crystal  system  theory  remark  result
hydroxylated w-ZnO(0001) with a bridging OH coverage of 5.6 nm⁻²  O atom (bonded to H and C, and to Zn of the surface; accepting an H bond from O, donating an H bond to O) of intact adsorbed EtOH, adsorbed at an areal density of 0.92/nm²  PBEsol ΔSCF on r2SCAN+rVV10 geometries  not checked against measurements; the slab has an unscreened polarization field; at best metastable, as a reacted form is lower; a bond of the surface opens  core-level O 1s binding-energy shift (relative to O bonded to H and C in gaseous EtOH) -3.20 eV
interstitial O in a stack of monoclinic HfO2(010) between Mo(110) electrodes with 5.6 more O per nm²  3.8 Å from the electrode's outer plane at interface 1, in the monoclinic HfO2, 9.4×10¹³ per cm²  HSE06  one site in one model; the defect moves or rebonds away from this site  number of Bader electrons that the electrode gains from the defect -1.00; length of the O atom's shortest bond, to Hf 2.08 Å; Bader charge of the O atom -1.37 e
amorphous GaZnO_x (Ga/Zn = 5/1)  Ga atom (bonded to 4 O at 1.85 to 1.87 Å) (the lower in coupling of 2 such), pristine, quenched model 2  HSE06 on r2SCAN geometries  such values missed their lab check; a learned potential made the glass  quadrupole coupling C_Q of ⁷¹Ga 14.6 MHz
gas-phase reaction BiMe2(tBu) → BiMe2 + tBu  -  ωB97M-V//PBE0-D3(BJ)  not checked against measurements  bond dissociation enthalpy at 298 K 179.7 kJ/mol; Gibbs energy of reaction at 298 K and 1 bar 122 kJ/mol; Gibbs energy of reaction at 500 K and 1 bar 83 kJ/mol; Gibbs energy of reaction at 700 K and 1 bar 44 kJ/mol